Simulation summary

Compound, Symmetry, Method, Result
tetragonal BaMg2In2, "I4/mmm, #139", DFT-r2SCAN, width of the energy window where the principal components of Re ε differ in sign 0.00 eV; chroma √(a*² + b*²) 12; lightness index L* 80; red–green coordinate a* -1; colour coordinate b* 12; lowest plasma energy Ep over electric-field directions 4.24 eV
hexagonal Pd2SbTe, "P-6m2, #187", DFT-r2SCAN, width of the energy window where the principal components of Re ε differ in sign 0.00 eV; chroma √(a*² + b*²) 4; lightness index L* 85; red–green coordinate a* 2; colour coordinate b* 4; lowest plasma energy Ep over electric-field directions 5.33 eV
orthorhombic SrCdC4, "Fmmm, #69", DFT-r2SCAN, width of the energy window where the principal components of Re ε differ in sign 0.36 eV; chroma √(a*² + b*²) 9; lightness index L* 79; red–green coordinate a* -1; colour coordinate b* 9; lowest plasma energy Ep over electric-field directions 1.41 eV
cubic PtSbTe, "P2_13, #198", r²SCAN+rVV10, width of the energy window where the principal components of Re ε differ in sign 0.00 eV; chroma √(a*² + b*²) 2; lightness index L* 77; red–green coordinate a* -2; colour coordinate b* -1; lowest plasma energy Ep over electric-field directions 4.01 eV
Ca3CuZr2N4, R3m, r²SCAN+rVV10, width of the energy window where the principal components of Re ε differ in sign 0.21 eV; chroma √(a*² + b*²) 9; lightness index L* 55; red–green coordinate a* -6; colour coordinate b* -7; lowest plasma energy Ep over electric-field directions 1.45 eV
YOTeBr, P4/nmm, r²SCAN+rVV10, width of the energy window where the principal components of Re ε differ in sign 0.98 eV; chroma √(a*² + b*²) 9; lightness index L* 58; red–green coordinate a* -9; colour coordinate b* 0.00; lowest plasma energy Ep over electric-field directions 0.01 eV
tetragonal CaCu2Si2, "I4/mmm, #139", DFT-r2SCAN, width of the energy window where the principal components of Re ε differ in sign 0.00 eV; lightness index L* 67; lowest plasma energy Ep over electric-field directions 5.59 eV
hexagonal MgIrB, "P6_222, #180", DFT-r2SCAN, width of the energy window where the principal components of Re ε differ in sign 0.00 eV; chroma √(a*² + b*²) 1; lightness index L* 74; red–green coordinate a* -1; colour coordinate b* 0.00; lowest plasma energy Ep over electric-field directions 1.67 eV
Lu2NiSn6, Cmmm, DFT-r2SCAN, width of the energy window where the principal components of Re ε differ in sign 0.00 eV; chroma √(a*² + b*²) 4; lightness index L* 83; red–green coordinate a* 0.00; colour coordinate b* 4; lowest plasma energy Ep over electric-field directions 3.51 eV
tetragonal BaPd2Ge2, "I4/mmm, #139", DFT-r2SCAN, width of the energy window where the principal components of Re ε differ in sign 0.00 eV; chroma √(a*² + b*²) 19; lightness index L* 82; red–green coordinate a* -4; colour coordinate b* 19; lowest plasma energy Ep over electric-field directions 3.86 eV
rhombohedral TaNbC2, "R-3m, #166", DFT-r2SCAN, width of the energy window where the principal components of Re ε differ in sign 0.00 eV; chroma √(a*² + b*²) 21; lightness index L* 75; red–green coordinate a* 5; colour coordinate b* 20; lowest plasma energy Ep over electric-field directions 6.83 eV
tetragonal BaGe2F, "P4/nmm, #129", r²SCAN+rVV10, width of the energy window where the principal components of Re ε differ in sign 0.75 eV; chroma √(a*² + b*²) 14; lightness index L* 58; red–green coordinate a* 8; colour coordinate b* -11; lowest plasma energy Ep over electric-field directions 0.35 eV
rhombohedral BaCu4As2, "R-3m, #166", r²SCAN+rVV10, width of the energy window where the principal components of Re ε differ in sign 0.00 eV; chroma √(a*² + b*²) 5; lightness index L* 74; red–green coordinate a* 1; colour coordinate b* 4; lowest plasma energy Ep over electric-field directions 2.76 eV
orthorhombic Ca2Cu, "Pnma, #62", r²SCAN+rVV10, width of the energy window where the principal components of Re ε differ in sign 0.00 eV; chroma √(a*² + b*²) 10; lightness index L* 87; red–green coordinate a* -2; colour coordinate b* 10; lowest plasma energy Ep over electric-field directions 3.21 eV
orthorhombic YOs2SiC, "Cmcm, #63", DFT-r2SCAN, width of the energy window where the principal components of Re ε differ in sign 0.00 eV; chroma √(a*² + b*²) 3; lightness index L* 74; red–green coordinate a* 2; colour coordinate b* 2; lowest plasma energy Ep over electric-field directions 2.46 eV
rhombohedral Bi2SeI, "R-3m, #166", DFT-r2SCAN, width of the energy window where the principal components of Re ε differ in sign 0.00 eV; chroma √(a*² + b*²) 4; lightness index L* 70; red–green coordinate a* 1; colour coordinate b* -4; solar-weighted absorptance of a planar surface 60 %
Zr3CuAl5, P-3m1, DFT-r2SCAN, width of the energy window where the principal components of Re ε differ in sign 0.00 eV; chroma √(a*² + b*²) 2; lightness index L* 78; red–green coordinate a* 0.00; colour coordinate b* 2; lowest plasma energy Ep over electric-field directions 2.38 eV
hexagonal Pb2NbMoS4, "P-6m2, #187", DFT-r2SCAN, width of the energy window where the principal components of Re ε differ in sign 0.68 eV; chroma √(a*² + b*²) 4; lightness index L* 72; red–green coordinate a* -2; colour coordinate b* -3; lowest plasma energy Ep over electric-field directions 1.25 eV
trigonal CuZrS2, "P3m1, #156", DFT-r2SCAN, width of the energy window where the principal components of Re ε differ in sign 0.09 eV; chroma √(a*² + b*²) 8; lightness index L* 62; red–green coordinate a* 0.00; colour coordinate b* 8; lowest plasma energy Ep over electric-field directions 2.61 eV
rhombohedral HgTaS2, "R-3m, #166", r²SCAN+rVV10, width of the energy window where the principal components of Re ε differ in sign 0.03 eV; chroma √(a*² + b*²) 10; lightness index L* 70; red–green coordinate a* 5; colour coordinate b* 8; lowest plasma energy Ep over electric-field directions 2.12 eV
orthorhombic MgGa, "Pmma, #51", DFT-r2SCAN, width of the energy window where the principal components of Re ε differ in sign 0.00 eV; chroma √(a*² + b*²) 6; lightness index L* 91; red–green coordinate a* 3; colour coordinate b* 6; lowest plasma energy Ep over electric-field directions 5.87 eV
Hf2BTe MAX phase, -, DFT-r2SCAN, width of the energy window where the principal components of Re ε differ in sign 0.00 eV; chroma √(a*² + b*²) 11; lightness index L* 68; red–green coordinate a* 9; colour coordinate b* 6; lowest plasma energy Ep over electric-field directions 3.38 eV
In2N, P3m1, r²SCAN+rVV10, width of the energy window where the principal components of Re ε differ in sign 0.12 eV; chroma √(a*² + b*²) 7; lightness index L* 87; red–green coordinate a* -3; colour coordinate b* 7; lowest plasma energy Ep over electric-field directions 1.27 eV
GeSb4Te4, P-3m1, r²SCAN+rVV10, width of the energy window where the principal components of Re ε differ in sign 0.00 eV; chroma √(a*² + b*²) 3; lightness index L* 89; red–green coordinate a* 0.00; colour coordinate b* -3; solar-weighted absorptance of a planar surface 29 %